First-principles data

We ran revTPSS on MgCd2Hg2S5 (R3m) (at 8 GPa) and found that its conduction-band effective mass is 0.10 mₑ. We ran TASK on InGa3Te2Se2 (Cm) and found that its conduction-band effective mass is 0.19 mₑ. We ran WC on triclinic ordered Sr0.5Ca0.5Ti2O5 (P1) (-3% equibiaxial strain in (100)) and found that its conduction-band effective mass is 1.12 mₑ. When hexagonal Ga2Se3 (gallium(III) selenide) (P61) (+1% biaxial strain in (10-10), no Poisson relaxation) is calculated with r2SCAN, the conduction-band effective mass is 0.18 mₑ.